First-principles data

DFT (r2SCAN) run on cubic cobalt (Co) (Fm-3m, cubic), single F atom in the cobalt vacancy (V_Co), shifted away from the vacancy centre,, supercell, N_sites = 108 (remark: not checked against measurements; r2SCAN overstates cobalt's moment) finished: formation energy difference E_f(F_i) − E_f(this site), with any replaced atom at its bulk chemical potential = 0.38 eV